crystal, case, functional, remark, "mean cation–anion bond length in cation layer 1 (numbered from the surface, average of the two faces) [Å]", "mean cation–anion bond length in cation layer 2 (numbered from the surface, average of the two faces) [Å]", "mean cation–anion bond length in cation layer 3 (numbered from the surface, average of the two faces) [Å]"
unsupported 6-cation-layer Hf0.5Zr0.5O2 (100) slab cleaved from the centrosymmetric orthorhombic Pbcn phase, "indexed on a 4.9 × 5.7 × 5.2 Å cell, Hf and Zr in alternate planes, in-plane lattice relaxed, with areas as cut, bare", r2SCAN+rVV10, not checked against measurements, 2.015, 2.095, 2.098
"substrate-free HfO2 film 6 cation layers thick, cut parallel to the (110) plane of the tetragonal P42/nmc crystal", "Miller indices referred to a 3.6 × 3.6 × 5.2 Å cell, clean surface, symmetry-constrained", r2SCAN+rVV10, not checked against measurements; keeps its phase only while its symmetry is held, 2.072, 2.138, 2.141
a free-standing (001) film of 6 cation layers cut from monoclinic (P21/c) ZrO2, with 1 H2O taken up on each face per 27 Å² cell, r2SCAN+rVV10, not checked against measurements, 2.125, 2.141, 2.143